DFT results

formula, symmetry, system, theory, remark, result
Cu, Fm-3m, "Sb migration by the vacancy mechanism, on Cu's site, paired with a vacancy of Cu", RPBE on r2SCAN geometries, the same calculation in r2SCAN missed its lab check on differences between solutes, "E_a for diffusion, equilibrium c_v 1.36 eV; activation energy of diffusion at a fixed vacancy concentration 0.39 eV"
zirconium(IV) carbide, #225, "Sc diffusing by the vacancy mechanism, on Zr's site, paired with a vacancy of Zr, rich limits set by the pure elements or spontaneous vacancies, ignoring other compounds", DFT (r2SCAN), this method missed its lab check; a lower path may be missing; diffusion in real samples may be far faster, "activation energy of diffusion with equilibrium vacancies, Zr-rich 11.96 eV; activation energy of diffusion with equilibrium vacancies, C-rich 10.81 eV"
ruthenium monoaluminide, #221, "Be diffusing by the vacancy mechanism, on Ru's site, paired with a vacancy of Ru, rich limits set by the pure elements or spontaneous vacancies, ignoring other compounds", RPBE on r2SCAN geometries, the same calculation in r2SCAN missed its lab check; an upper bound; diffusion in real samples may be far faster, "activation energy of diffusion with equilibrium vacancies, Ru-rich 3.55 eV; activation energy of diffusion with equilibrium vacancies, Al-rich 2.28 eV"
wolfram, #223, "Pt diffusing by the vacancy mechanism, on W's site, paired with a vacancy of W", RPBE on r2SCAN geometries, the same calculation in r2SCAN missed its lab check on differences between solutes, "E_a for diffusion, equilibrium c_v 6.45 eV; activation energy of diffusion at a fixed vacancy concentration 2.98 eV"
hafnium(III) nitride, #225, "vanadium diffusing by the vacancy mechanism, on Hf's site, paired with a vacancy of Hf, rich limits set by the pure elements or spontaneous vacancies, ignoring other compounds", PBEsol on r2SCAN geometries, the same calculation in r2SCAN missed its lab check; diffusion in real samples may be far faster, "activation energy of diffusion with equilibrium vacancies, Hf-rich 5.62 eV; activation energy of diffusion with equilibrium vacancies, N-rich 3.72 eV"
RuTi, #221, "K diffusing by the vacancy mechanism, on Ru's site, paired with a vacancy of Ru, rich limits set by the pure elements or spontaneous vacancies, ignoring other compounds", RPBE on r2SCAN geometries, the same calculation in r2SCAN missed its lab check; diffusion in real samples may be far faster, "activation energy of diffusion with equilibrium vacancies, Ru-rich 5.82 eV; activation energy of diffusion with equilibrium vacancies, Ti-rich 4.34 eV"
AlNTi2, #194, "K diffusing by the vacancy mechanism, on Al's site, paired with a vacancy of Al", optB86b-vdW on r2SCAN geometries, the same calculation in r2SCAN missed its lab check; diffusion in real samples may be far faster, equilibrium-vacancy diffusion activation energy with μ_Al set to bulk Al 3.48 eV
Ni2Si, Pnma, "Ta migration by the vacancy mechanism, on Ni's site, paired with a vacancy of Ni, axes b < a < c, rich limits set by the pure elements or spontaneous vacancies, ignoring other compounds", RPBE on r2SCAN geometries, the same calculation in r2SCAN missed its lab check; diffusion in real samples may be far faster, "activation energy of diffusion with equilibrium vacancies, Ni-rich 2.49 eV; activation energy of diffusion with equilibrium vacancies, Si-rich 1.71 eV"
vanadium(III) nitride, #187, "Mo diffusing by the vacancy mechanism, on V's site, paired with a vacancy of V, rich limits set by the pure elements or spontaneous vacancies, ignoring other compounds", PBEsol on r2SCAN geometries, the same calculation in r2SCAN missed its lab check; diffusion in real samples may be far faster, "activation energy of diffusion with equilibrium vacancies, V-rich 7.43 eV; activation energy of diffusion with equilibrium vacancies, N-rich 4.67 eV"
titanium(IV) carbide, #225, "Ti vacancy migration, self-diffusion, rich limits set by the pure elements or spontaneous vacancies, ignoring other compounds", DFT (r2SCAN), this method missed its lab check; a lower path may be missing; diffusion in real samples may be far faster, "activation energy of diffusion with equilibrium vacancies, Ti-rich 9.95 eV; activation energy of diffusion with equilibrium vacancies, C-rich 9.15 eV"
TiAlN2, I41/amd, "Fe migration by the vacancy mechanism, an ordered alloy, on N's site, paired with a vacancy of N", DFT (r2SCAN), this method missed its lab check; a lower path may be missing; diffusion in real samples may be far faster, equilibrium-vacancy diffusion activation energy with the chemical potential set by N2 6.45 eV
tungsten silicide, #139, "Zr diffusing by the vacancy mechanism, on W's site, paired with a vacancy of W, rich limits set by the pure elements or spontaneous vacancies, ignoring other compounds", DFT (r2SCAN), this method missed its lab check; may not be converged with the cell's size; an upper bound; diffusion in real samples may be far faster, "activation energy of diffusion with equilibrium vacancies, W-rich 10.18 eV; activation energy of diffusion with equilibrium vacancies, Si-rich 9.25 eV"
molybdenum monocarbide, #187, "In diffusing by the vacancy mechanism, on Mo's site, paired with a vacancy of Mo, rich limits set by the pure elements or spontaneous vacancies, ignoring other compounds", optB86b-vdW on r2SCAN geometries, the same calculation in r2SCAN missed its lab check; diffusion in real samples may be far faster, "activation energy of diffusion with equilibrium vacancies, Mo-rich 8.88 eV; activation energy of diffusion with equilibrium vacancies, C-rich 8.43 eV"
metallic silver, #225, "Hf diffusing by the vacancy mechanism, on Ag's site, paired with a vacancy of Ag", DFT (r2SCAN), this method missed its lab check on differences between solutes, "E_a for diffusion, equilibrium c_v 1.75 eV; activation energy of diffusion at a fixed vacancy concentration 0.91 eV"
tantalum disilicide, #180, "Zr diffusing by the vacancy mechanism, on Ta's site, paired with a vacancy of Ta, rich limits set by the pure elements or spontaneous vacancies, ignoring other compounds", optB86b-vdW on r2SCAN geometries, the same calculation in r2SCAN missed its lab check; an upper bound; diffusion in real samples may be far faster, "activation energy of diffusion with equilibrium vacancies, Ta-rich 8.46 eV; activation energy of diffusion with equilibrium vacancies, Si-rich 7.10 eV"
ditantalum carbide, #164, "Sb diffusing by the vacancy mechanism, on Ta's site, paired with a vacancy of Ta, rich limits set by the pure elements or spontaneous vacancies, ignoring other compounds", PBEsol on r2SCAN geometries, the same calculation in r2SCAN missed its lab check; diffusion in real samples may be far faster, "activation energy of diffusion with equilibrium vacancies, Ta-rich 8.80 eV; activation energy of diffusion with equilibrium vacancies, C-rich 7.80 eV"
nickel disilicide, #225, "La diffusing by the vacancy mechanism, on Si's site, paired with a vacancy of Si, rich limits set by the pure elements or spontaneous vacancies, ignoring other compounds", DFT (r2SCAN), this method missed its lab check; an upper bound; diffusion in real samples may be far faster, "activation energy of diffusion with equilibrium vacancies, Ni-rich -1.01 eV; activation energy of diffusion with equilibrium vacancies, Si-rich -0.84 eV"
PtAl2, Fm-3m, "La migration by the vacancy mechanism, on Al's site, paired with a vacancy of Al, rich limits set by the pure elements or spontaneous vacancies, ignoring other compounds", DFT (r2SCAN), this method missed its lab check; may not be converged with the cell's size; diffusion in real samples may be far faster, "activation energy of diffusion with equilibrium vacancies, Pt-rich 0.91 eV; activation energy of diffusion with equilibrium vacancies, Al-rich 2.36 eV"
Ru2Al3, I4/mmm, "In migration by the vacancy mechanism, on Al's site, paired with a vacancy of Al, rich limits set by the pure elements or spontaneous vacancies, ignoring other compounds", RPBE on r2SCAN geometries, the same calculation in r2SCAN missed its lab check; an upper bound; diffusion in real samples may be far faster, "activation energy of diffusion with equilibrium vacancies, Ru-rich 2.81 eV; activation energy of diffusion with equilibrium vacancies, Al-rich 3.93 eV"
CNTi2, #141, "diffusion of Ti-site Os via Ti vacancies, an ordered alloy", optB86b-vdW on r2SCAN geometries, the same calculation in r2SCAN missed its lab check; diffusion in real samples may be far faster, equilibrium-vacancy diffusion activation energy with μ_Ti set to bulk Ti 9.64 eV
hafnium diboride, #191, "Co diffusing by the vacancy mechanism, on Hf's site, paired with a vacancy of Hf, rich limits set by the pure elements or spontaneous vacancies, ignoring other compounds", RPBE on r2SCAN geometries, the same calculation in r2SCAN missed its lab check; may not be converged with the cell's size; an upper bound; diffusion in real samples may be far faster, "activation energy of diffusion with equilibrium vacancies, Hf-rich 8.80 eV; activation energy of diffusion with equilibrium vacancies, B-rich 5.87 eV"
titanium disilicide, #70, "Ir diffusing by the vacancy mechanism, starting from Ir on Si's site and a vacancy of Si, whose lowest pair has Ir moved to Ti's site, axes a < b < c, rich limits set by the pure elements or spontaneous vacancies, ignoring other compounds", PBEsol on r2SCAN geometries, the same calculation in r2SCAN missed its lab check; diffusion in real samples may be far faster, "activation energy of diffusion with equilibrium vacancies, Ti-rich 2.07 eV; activation energy of diffusion with equilibrium vacancies, Si-rich 3.07 eV"
molybdenum mononitride, #62, "La diffusing by the vacancy mechanism, on Mo's site, paired with a vacancy of Mo, axes b < c < a, rich limits set by the pure elements or spontaneous vacancies, ignoring other compounds", RPBE on r2SCAN geometries, "the same calculation in r2SCAN missed its lab check; the perfect host can distort, which makes this less sure; a structure wasn't relaxed in its final electronic state; diffusion in real samples may be far faster", "activation energy of diffusion with equilibrium vacancies, Mo-rich 2.34 eV; activation energy of diffusion with equilibrium vacancies, N-rich 1.90 eV"
trimolybdenum silicide, #223, "Cu diffusing by the vacancy mechanism, on Mo's site, paired with a vacancy of Mo, rich limits set by the pure elements or spontaneous vacancies, ignoring other compounds", optB86b-vdW on r2SCAN geometries, the same calculation in r2SCAN missed its lab check; an upper bound; diffusion in real samples may be far faster, "activation energy of diffusion with equilibrium vacancies, Mo-rich 3.75 eV; activation energy of diffusion with equilibrium vacancies, Si-rich 3.34 eV"